According to HSE06, Ti_Zn + H near the interface of amorphous Al2O3 on amorphous InGaZn4O7 (z = 2.3 Å into amorphous InGaZn4O7, with z = 0 at interface 1) (remark: one site in one model; this method missed its lab check) has an isotropic Ti-47 hyperfine coupling of the atom with the most spin (charge state +2) of 29.0 MHz.
At the HSE06 level, titanium on the hafnium site near the interface of a-HfO2 on a-SiO2 (0.4 Å deep in the a-HfO2 layer measured from interface 2, bonded to 7 O) (remark: one site in one model; this method missed its lab check) shows an isotropic Ti-47 hyperfine coupling of the atom with the most spin (charge state -3) of 29.1 MHz.
According to HSE06, the Ti-for-In substitution with H introduced near the bixbyite In2O3(001)/amorphous Al2O3 heterointerface (3.7 Å past interface 1 into the bixbyite In2O3) (remark: one site in one model; this method missed its lab check) has an isotropic Ti-47 hyperfine coupling of the atom with the most spin (charge state +1) of 31.5 MHz.